First-principles data

According to PBEsol, CuAl2-type AgIn2 has a bulk modulus K of 66 GPa.
At the r²SCAN level, Cd1 La1 Mg5 Y1 in P4/mmm, No. 123 shows a bulk modulus K of 42 GPa.
At the PET-MAD-S 1.6 (machine-learned potential) level, K1 Se2 Tl1 in I4/mcm, No. 140 shows a bulk modulus K of 21 GPa.
According to MACE-MPA-0 (machine-learned potential), Ag2 Cu1 Mg1 in Fm-3m, No. 225 has a bulk modulus K of 76 GPa.
At the PBEsol level, Al1 Co3 Zr2 in P6_3/mmc, No. 194 shows a bulk modulus K of 177 GPa.
According to CHGNet 0.3.0 (machine-learned potential), Mg1 Mn1 O6 Sc2 in R-3, No. 148 has a bulk modulus K of 117 GPa.
At the SevenNet-l3i5 (machine-learned potential) level, Ba1 I1 O6 Rh1 in P312, No. 149 shows a bulk modulus K of 88 GPa.
At the PBEsol level, Sb1 Sc2 Se1 in R-3m, No. 166 shows a bulk modulus K of 79 GPa.
At the PET-OMat-S (machine-learned potential) level, Co1 Ni4 Pd2 Pt2 in Imm2, No. 44 shows a bulk modulus K of 185 GPa.
According to EAM (force field), Pd12 Ti3 Zr1 in P-3m1, No. 164 has a bulk modulus K of 142 GPa.
According to PET-OMAD-S (machine-learned potential), Cu4 Se2 Si1 Sn1 Te4 in Cm, No. 8 has a bulk modulus K of 58 GPa.
At the r2SCAN+D3(BJ) level, Hf1 S6 Sn1 Ti1 in R3, No. 146 shows a bulk modulus K of 37 GPa.